Calculated properties

a •N≡Si2Ga dangling bond with an added F, near the interface of Si$_{3}$N$_{4}$ on polar-face Al$_{0.25}$Ga$_{0.75}$N (within amorphous Si$_{3}$N$_{4}$, 1.3 Å from interface 1 (Al$_{0.25}$Ga$_{0.75}$N (0001), metal face, against Si$_{3}$N$_{4}$)) was studied in TASK (remark: one site in one model; a lower structure may be missing; the passivant doesn't stay bonded at the defect; the defect moves or rebonds away from this site; the same calculation in HSE06 missed its lab check), where its E$_{t}$ − E$_{v}$ (-1/-2), Al$_{0.25}$Ga$_{0.75}$N equals 1.13 eV.